Calculated properties

formula & symmetry & case & theory & remark & result & lab value \\
\hline
Cu5Zn2Al & - & (100)-oriented film, approximately 7 Å in thickness, {110}-oriented with respect to the parent tetragonal axes & r2SCAN & doubtful & density of electronic states g(E) within roughly 0.2 eV on either side of the Fermi level 0.372 states/eV per atom & - \\
ScPtPdIn & F-43m & - & PBEsol+DMFT & - & largest lasting magnetic moment of any d shell in the paramagnetic regime 0.000 Bohr magnetons; instantaneous d-shell moment (maximum over sites) 0.697 Bohr magnetons; quasiparticle mass enhancement 1.006 & - \\
calcium-intercalated graphite (CaC6) & - & (10-10) facet, slab thickness = 5.0 Å & HSEsol & - & calculated band-gap energy 0.0 eV & bulk CaC6 (R-3m): band gap 0 eV (a metal, no gap) \\
ThCdNAs & No. 166 & P at the N position (PN), substituted fraction x = 1/8 & r2SCAN+D4 & - & substitutional energy 2.2 eV & - \\
YTlSeTe & No. 187 & neutral missing Se atom (VSe), 32-atom supercell & GW (G₀W₀@r2SCAN) & - & calculated HOMO-LUMO gap 0.815 eV & - \\
Pd4Au3Al & No. 139 & (100) facet, slab thickness = 4.1 Å & PBEsol & - & electron work function 5.3 eV & - \\
MgHgS2 & Cm & (010) surface, 7.6 Å film & WC & - & VBM depth below vacuum 5.8 eV & - \\
Ti6ZnBi & Pm-3 & Sb substituting for Bi, 1 in 4 & r2SCAN+SOC & - & density of electronic states g(E) within roughly 0.4 eV on either side of the Fermi level 1.294 states/eV per atom & - \\
Ir5Rh4 & No. 71 & - & rev-vdW-DF2 & - & density of electronic states g(E) within roughly 0.2 eV on either side of the Fermi level 1.053 states/eV per atom & - \\
ScCuSnS3 & Cmc21 & (110) surface, 10.8 Å film & PBEsol & - & VBM depth below vacuum 5.1 eV & - \\
LaYO3 & No. 148 & (0001) facet, slab thickness = 10.2 Å & SG4 & - & VBM depth below vacuum 2.7 eV & - \\
Li5CuO4 & No. 2 & (100) facet, slab thickness = 6.6 Å & PBEsol & - & VBM depth below vacuum 4.2 eV & - \\